Formula  Case  Functional  N↑ − N↓ summed over all Ir atoms [electrons]  N↑ − N↓ summed over all Si atoms [electrons]
elemental silicon  substitutional Ir (Ir_Si), S = 1/2 center, net charge 0, symmetry ~C3v  DD-PBE0 on HSE06 geometries  0.22  0.78